## monoclinic HfO2 (P21/c), interstitial Ir, net spin 1 μB at charge 0 and 0 μB at charge -1, in a metastable form at charge 0
r²SCAN results
remark: one charge is never the lowest (negative U); such values missed their lab check
ΔE$_{rel}$ at q = 0, initial geometry q = -1: 0.99 eV
Huang–Rhys S of the final charge state 0 after a vertical transition at the geometry of charge state -1: 28
effective vibrational quantum ħΩ at charge 0 along the generalized coordinate Q between charge states 0 and -1: 29 meV
ΔE$_{rel}$ at q = -1, initial geometry q = 0: 1.05 eV
Huang–Rhys S of the final charge state -1 after a vertical transition at the geometry of charge state 0: 29
effective vibrational quantum ħΩ at charge -1 along the generalized coordinate Q between charge states 0 and -1: 30 meV

## gallium mononitride, substitutional manganese on the gallium site (MnGa), net spin 4 μB at charge 0 and 5 μB at charge -1
HSE results
remark: such values missed their lab check
ΔE$_{rel}$ at q = 0, initial geometry q = -1: 0.65 eV
Huang–Rhys S of the final charge state 0 after a vertical transition at the geometry of charge state -1: 10
effective vibrational quantum ħΩ at charge 0 along the generalized coordinate Q between charge states 0 and -1: 57 meV
ΔE$_{rel}$ at q = -1, initial geometry q = 0: 0.72 eV
Huang–Rhys S of the final charge state -1 after a vertical transition at the geometry of charge state 0: 12
effective vibrational quantum ħΩ at charge -1 along the generalized coordinate Q between charge states 0 and -1: 55 meV

## alpha-quartz silicon(IV) oxide, oxygen-site vacancy neighboring substitutional arsenic on the silicon site (VO–AsSi), net spin 1 μB at charge 0 and 0 μB at charge -1
HSE results
remark: such values missed their lab check
ΔE$_{rel}$ at q = 0, initial geometry q = -1: 1.53 eV
Huang–Rhys S of the final charge state 0 after a vertical transition at the geometry of charge state -1: 56
effective vibrational quantum ħΩ at charge 0 along the generalized coordinate Q between charge states 0 and -1: 22 meV
ΔE$_{rel}$ at q = -1, initial geometry q = 0: 1.60 eV
Huang–Rhys S of the final charge state -1 after a vertical transition at the geometry of charge state 0: 53
effective vibrational quantum ħΩ at charge -1 along the generalized coordinate Q between charge states 0 and -1: 25 meV

## InGaZnO4 (P2/m), Ag on Ga's site, with its cations ordered, net spin 1 μB at charge +1 and 0 μB at charge 0
HISS results
remark: such values missed their lab check
ΔE$_{rel}$ at q = +1, initial geometry q = 0: 1.02 eV
Huang–Rhys S of the final charge state +1 after a vertical transition at the geometry of charge state 0: 48
effective vibrational quantum ħΩ at charge +1 along the generalized coordinate Q between charge states +1 and 0: 17 meV
ΔE$_{rel}$ at q = 0, initial geometry q = +1: 1.43 eV
Huang–Rhys S of the final charge state 0 after a vertical transition at the geometry of charge state +1: 53
effective vibrational quantum ħΩ at charge 0 along the generalized coordinate Q between charge states +1 and 0: 24 meV